Computed values

Formula & Symmetry & Case & Method & Remark & Result \\
\hline
ilmenite-type MnNiO3 & R-3 & -1% biaxial strain in the (0001) plane & r2SCAN meta-GGA & without LO-TO splitting & ω_max(Γ) 675 cm^-1 \\
AuYP₂ & No. 119 & - & r2SCAN meta-GGA & - & ρ 7.248 g/cm3; avg. NN distance r_NN 2.460 Å; unit cell dimension a 3.981 Å; unit-cell parameter c 10.06 Å; mean distance d_avg of the 4 nearest atoms from the Au site 2.445 Å \\
Pt3Al & Pm-3m & -2.25% uniaxial strain along [111], other dimensions held & r²SCAN+SOC & - & calculated band-gap energy 0.00 eV \\
SnMgCuAgTe₄ & No. 82 & - & HSE06 hybrid DFT & - & calculated band-gap energy 0.83 eV \\
Al₂CuAgSe₄ & No. 121 & - & DFT (PBEsol) & - & compression modulus 68 GPa \\
AlCu₃ & No. 44 & in the Ag₃Al lattice & DFT (PBEsol) & without LO-TO splitting & ω_max(Γ) 140 cm^-1 \\
CuAg3 & Pm-3m & - & HSE06 hybrid DFT & - & calculated band-gap energy 0.00 eV \\
Ga₄NP₂Sb & No. 160 & in the Ga₄NP₂As lattice & DFT (PBEsol) & - & wavenumber of the lowest-lying optical phonon at the Brillouin zone centre (negative if imaginary) 14.98 cm^-1 \\
GaIn₅Rh₄Ru₂ & No. 107 & +3% axial strain along [110] at fixed cross-section & r2SCAN meta-GGA & - & calculated band-gap energy 0.00 eV \\
RbClF & No. 139 & - & DD-r²SCANH & - & calculated smallest direct gap 6.989 eV \\
RbSc2Cl7 & Cmmm & -1.5% biaxial strain in the (001) plane & r2SCAN meta-GGA & - & wavenumber of the lowest-lying optical phonon at the Brillouin zone centre (negative if imaginary) 38.38 cm^-1; ε_∞ (isotropic average) 3.489; polarization-averaged long-wavelength refractive index 1.868 \\
KLiCu2Br4 & I222 & +1% uniaxial strain along [010] & HISS & - & cell volume per atom 28.7 Å^3/atom \\